Computed values

Task: estimate the r2SCAN ΔSCF on r2SCAN+rVV10 geometries result for a Si atom (in Cl2HOSi; bonded to O and 2 Cl, and to O of the surface) of the adsorbed product of the step O-SiCl3* + H2O → O-SiCl2(OH)* + HCl (earlier: SiCl4 binds at O-H and loses Cl as HCl) on (101) face of alpha-cristobalite SiO₂ carrying 4.9 hydroxyls per square nanometre as single silanols (θ = 0.61 nm⁻²) (remark: not checked against measurements; the product may have lower forms).
Answer: core-level Si 2p3/2 binding-energy shift (relative to Si bonded to 4 Cl in gaseous SiCl4) -1.10 eV, initial-state part of the Si 2p3/2 shift (relative to Si bonded to 4 Cl in gaseous SiCl4) -0.85 eV and final-state (screening) part of the Si 2p3/2 shift (relative to Si bonded to 4 Cl in gaseous SiCl4) -0.25 eV

Q: What does r2SCAN ΔSCF on r2SCAN+rVV10 geometries give for a Si atom (in Cl4HOSi2; bonded to O, Cl and Si, and to O of the surface) of the adsorbed product of the step O-Si(SiCl3)Cl2* + H2O → O-Si(SiCl3)Cl(OH)* + HCl (earlier: Si2Cl6 binds at O-H and loses Cl as HCl; SiCl3 = trichlorosilyl) on amorphous InGaZnO4 with 6.9 OH per nm² (coverage 0.86 per nm²) (remark: not checked against measurements; one small patch, and a learned potential made the glass; the surface is metastable, as it has a lower form; the product may have lower forms)?
A: The core-level Si 2p3/2 binding-energy shift (relative to Si bonded to 3 Cl and Si in gaseous Si2Cl6) is -2.42 eV, the initial-state part of the Si 2p3/2 shift (relative to Si bonded to 3 Cl and Si in gaseous Si2Cl6) is -1.80 eV and the final-state (screening) part of the Si 2p3/2 shift (relative to Si bonded to 3 Cl and Si in gaseous Si2Cl6) is -0.62 eV.

Task: estimate the PBEsol ΔSCF on r2SCAN+rVV10 geometries result for a Si atom (in C4H12NSi; bonded to 2 H and N, and to O of the surface) of reacted SiH2(NHtBu)2 (split into C4H12NSi (on Hf and O) and C4H10N (on Hf)) on bare m-HfO₂(-111) surface (θ = 0.76 nm⁻²) (remark: not checked against measurements; other products may be lower).
Answer: core-level Si 2p3/2 binding-energy shift (relative to Si bonded to 2 H and 2 N in gaseous SiH2(NHtBu)2) 0.83 eV